DFT results

Q: What does r2SCAN+rVV10 give for Sc3Te4 (R3m)?
A: The magnetic moment per atom is 0.0 μB per atom.

Task: estimate the r2SCAN result for Mg₇Ga (Fm3̄m).
Answer: ρel-ph (T = 300 K, lowest-resistivity direction) 7.34 μΩ·cm

Task: estimate the r2SCAN result for Sc₃ZrN₄ (Cmmm).
Answer: line resistivity at 8 nm linewidth and 300 K (square cross-section, r2SCAN with any spin-orbit coupling correction) 25.9 μΩ·cm, Drude scattering time τ at 300 K 17.1 fs, r2SCAN Ziman electron-phonon resistivity at 77 K, SOC-corrected where applicable 0.39 μΩ·cm, plasma energy ħω_p (r2SCAN) 5.07 eV, r2SCAN phonon-limited temperature coefficient of resistivity α at 300 K with any correction for spin-orbit coupling 0.524 % per K and ratio of worst-direction to best-direction resistivity in r2SCAN, after any SOC correction 1.01

Q: What does isotropic Eliashberg theory in r2SCAN give for YCu₄Si₃ (P4/mmm)?
A: The superconducting critical temperature Tc (isotropic Migdal–Eliashberg, r2SCAN, with any spin–orbit coupling correction) is 0.0 K.

Q: What does r2SCAN+rVV10 give for the (430) facet of dimorphite (As₄S₃) (Pnma)?
A: The surface energy per unit area is 0.2 J/m^2.

Task: estimate the r2SCAN result for RbGdZnO3 (Cmcm).
Answer: formation energy from the elements -2.4 eV per atom

Task: estimate the r2SCAN result for LaAu (Cmcm).
Answer: bulk modulus B0 70 GPa

Q: What does r2SCAN+rVV10 give for the (0001) surface of Tl6WO12 (R-3)?
A: The surface energy per unit area is 0.7 J/m^2.

Q: What does r2SCAN give for Ti₂AlGe₃ (Amm2)?
A: The magnetic moment per atom is 0.0 μB per atom.

Q: What does r2SCAN give for the (100) facet of Fe₈Si (C2/m)?
A: The surface energy per unit area is 2.4 J/m^2.

Q: What does PBEsol give for the (110) facet of HfTi₄Bi₄ (I4/m)?
A: The surface energy per unit area is 0.5 J/m^2.

Task: estimate the r2SCANh result for luzonite-type InGa₃P₄.
Answer: static dielectric constant ε0 11

Task: estimate the r2SCAN+rVV10, from the elastic constants result for In₄Te₃ (Pnnm).
Answer: polycrystalline P-wave velocity VP 2.95 km s⁻¹, S-wave velocity VS of the polycrystalline aggregate 1.68 km s⁻¹ and θD from the elastic constants Cij 172 K

Q: What does r2SCAN give for Sr₄Zn₃Ge (C2/m) (spin-orbit: if heavy)?
A: The line resistivity at 8 nm linewidth and 300 K (square cross-section, r2SCAN with any spin-orbit coupling correction) is 51.3 μΩ·cm.

Task: estimate the r2SCAN result for TlTaTeO₆ (P312).
Answer: bulk modulus B0 59 GPa

Task: estimate the r2SCAN result for In5SnSb3Te (P1).
Answer: κ-weighted median phonon MFP (r2SCAN, BTE, 300 K) 155.8 nm, 4-phonon to total scattering rate ratio for heat-carrying modes (phonon BTE, r2SCAN, 300 K) 16.4 % and increase in κL from natural abundance to isotopically pure at 300 K in r2SCAN 0.52 %

Q: What does r2SCAN give for La₃Pd₂Sn₃ (Cmcm)?
A: The V/N is 27 Å^3/atom.

Task: estimate the r2SCAN+rVV10 result for FeCo₃Ge (Cmcm).
Answer: magnetic moment per atom 1.5 μB per atom

Task: estimate the r2SCAN+U result for SrCr3(P2O7)2 (P21/c).
Answer: V/N 12 Å^3/atom

Task: estimate the r2SCANh result for GeSeS (P2₁/c).
Answer: calculated band-gap energy 2.9 eV

Q: What does HSE06 with independent particles give for Ag₂HgSnSe₂S₂ (C2) (wavelength: 248)?
A: The α_HSE06(248 nm) is 52.54 per μm and the independent-particle optical dielectric constant from the HSE06 band structure is 6.97.

Task: estimate the r2SCAN result for the (113̄) facet of Sc₅As₂ (C2/c).
Answer: work function φ 3.4 eV

Task: estimate the r2SCAN result for CaHo₆Se₈ (Fm3̄m) (remark: 4f moments left out).
Answer: magnetic moment per atom 0.0 μB per atom

Q: What does r2SCAN give for the (100) facet of SrGa₂Te₄ (I4̄)?
A: The surface energy per unit area is 0.4 J/m^2.